DFT results

compound  symmetry  system  theory  result
Cs₂CaGe₄  R3  -  HSE  calculated bandgap energy 1.87 eV
Cs₂MnI₄  P2₁/m  -  r2SCAN+rVV10  heat of formation -1.40 eV per atom
IrSeI  F4̄3m  -  HSE  calculated direct gap E_g^dir 2.04 eV
CrMn2Fe2B5  Cmcm  -  GGA-PBE  cell volume per atom 8.2 Å³ per atom
EuB2O3F2  Pnc2  -  r²SCAN  heat of formation -3.10 eV per atom
Gd₃Au₄Cd  Im3̄m  -  r²SCAN  heat of formation -0.68 eV per atom
NaCoO₂  Pna2₁  transition: Néel  r2SCAN+U linear response  mean-field T_N from linear-response exchange constants 731 K; paramagnetic Curie temperature θ_p from linear-response theory -704 K; energy width of the spin-wave dispersion from a linear-response (LR) calculation 104 meV; spin-wave velocity (linear response) 30.8 km/s
LuOsB₂  Pnma  -  r²SCAN  cell volume per atom 11.9 Å³ per atom
ReMn  Pm3̄m  -  r²SCAN  total magnetic moment per atom 1.06 μB/atom
Cs₂NaMnCl₆  I4/mmm  -  r2SCAN+rVV10  total magnetic moment per atom 0.40 μB/atom
CsCr₅Te₂S₆  C2/m  -  GGA-PBE  mass density 4.72 g/cm³; ΔE vs. competing phases 4 meV atom⁻¹; cohesive energy 3.88 eV per atom
NbSiBr7Cl  C2/m  -  HSE  calculated direct gap E_g^dir 2.03 eV
ScZr₇Co₁₆In₈  Fm3̄m  double counting: fixed, kelvin: 600  PBEsol+DMFT at 600 K with a fixed double counting  magnetic-ion contribution to the states at the poorer edge of the DMFT gap (0 if there is no gap or a wide band sets it) 0.0 %
orthorhombic BaI2  Pnma  -  DD-r2SCANH with spin-orbit coupling  calculated bandgap energy 4.76 eV
Lu4Ta2O11  Cm  -  GGA-PBE  mass density 9.75 g/cm³; ΔE vs. competing phases 39 meV atom⁻¹; cohesive energy 7.23 eV per atom
MgI2  R-3m  -  an optimally tuned hybrid (PBE-based, with a spin-orbit correction)  excess of the minimum direct energy gap over E_g as predicted by the optimally tuned hybrid 0.48 eV
Li₂MoBr₆  R3̄  -  r2SCAN+U+rVV10  heat of formation -1.14 eV per atom
rock-salt GdBi  -  -  r²SCAN  cell volume per atom 32.5 Å³ per atom
Sc₂Hf₅O₁₃  P1  -  HSE  calculated direct gap E_g^dir 6.15 eV
LiCu2SbS4  I-4  -  HSE  heat of formation -0.53 eV per atom
Na₅MgSiAs  Pmma  -  GGA-PBE  heat of formation -0.22 eV per atom
CsRb₂YBr₆  Pc  -  r2SCAN+rVV10  cell volume per atom 39.2 Å³ per atom
CaCdSn  F4̄3m  -  r²SCAN  cell volume per atom 29.4 Å³ per atom
NaBeAsO₄  Pc  -  r²SCAN  cell volume per atom 12.1 Å³ per atom